Calculated properties

r²SCAN predicts that CuMgBeAlS4 [P2_1/c] has a self-trapped hole level depth of 0.49 eV and a self-trapping energy EST of a hole of 0.22 eV. r²SCAN predicts that NaAgGeF6 [Pnn2] has a self-trapped hole level depth of 3.45 eV and a self-trapping energy EST of a hole of 1.66 eV. r²SCAN+rVV10 predicts that Hg2Br3F [C2/m] has a self-trapped hole level depth of 1.84 eV and a self-trapping energy EST of a hole of 0.57 eV. r²SCAN gives Mg3Zn16AlO(OH)20F19 [P1] a self-trapped hole level depth of 2.74 eV and a self-trapping energy EST of a hole of 1.25 eV. r²SCAN predicts that Li2La8Si6O24(O2) [P-6] has a self-trapped hole level depth of 2.93 eV and a self-trapping energy EST of a hole of 1.36 eV. r²SCAN predicts that Zn2Ti3O8 (zinc titanium oxide) [P6_3mc] has a self-trapped hole level depth of 1.10 eV, a self-trapping energy EST of a hole of 0.47 eV and a depth of the self-trapped hole level on O of 1.10 eV. r²SCAN+rVV10 gives NbXeF7 [P2_1/c] a self-trapped hole level depth of 3.25 eV and a self-trapping energy EST of a hole of 1.12 eV. r²SCAN gives Ca9CdO10 (calcium cadmium oxide) [C2/m] a self-trapped hole level depth of 1.23 eV and a self-trapping energy EST of a hole of 0.51 eV. r²SCAN predicts that KLiCuPO4 [C2] has a self-trapped hole level depth of 2.26 eV and a self-trapping energy EST of a hole of 1.16 eV. r²SCAN predicts that Y2(CN2)NCl [Cmmm] has a self-trapped hole level depth of 0.96 eV and a self-trapping energy EST of a hole of 0.18 eV. r²SCAN+rVV10 predicts that CsKIn2F6 (cesium potassium indium fluoride) [Pmn2_1] has a self-trapped hole level depth of 3.21 eV and a self-trapping energy EST of a hole of 1.49 eV. r²SCAN+rVV10 predicts that Cs2WO(O2)F4 [P-1] has a self-trapped hole level depth of 2.83 eV and a self-trapping energy EST of a hole of 1.34 eV.